Calculated properties

When the N-terminated rock-salt TaN(111) / Si-terminated fluorite CoSi2(111) junction (listed from the bottom up, matched at 13:9 surface cells, strained by up to 0.3%, each crystal's close-packed rows turned from the last one's by 14°) is calculated with r²SCAN (remark: an idealized interface; a layer is distorted or partly rebuilt), the net Q<sub>Bader</sub>/A of the bottom TaN is 1.7 e/nm² and the net Bader charge per area σ<sub>Bader</sub> of the upper CoSi<sub>2</sub> is -1.7 e/nm².